Computed values

HSE06 gives Al3GaC2O2 (Fmm2) (-1.6% uniaxial strain along [010]) an atomic volume of 11.3 Å3/atom.

SevenNet-0 (machine-learned potential) predicts that Au2Ni3AgIn2 (C222, no. 21) has an atomic volume of 16.0 Å3/atom.

EAM (force field) predicts that PdNi2 (Fmmm, no. 69) has an atomic volume of 12.4 Å3/atom.

PET-OMat-S (machine-learned potential) predicts that La2RhPd (Amm2) has an atomic volume of 24.9 Å3/atom.

r2SCAN predicts that ZrSc2Pt3Pd3In3 (Imm2, no. 44) has an atomic volume of 17.6 Å3/atom.

HSE06 predicts that Pt2Fe5Pd (I4/mmm) (remark: doubtful: it relaxed to a cell whose proportions differ from the given one's by over 8%) has an atomic volume of 14.1 Å3/atom.

rVV10 gives YTeI (Pmmn, no. 59) an atomic volume of 38.4 Å3/atom.

PET-OMat-S (machine-learned potential) predicts that Cd3Sn (Pm-3m) has an atomic volume of 24.6 Å3/atom.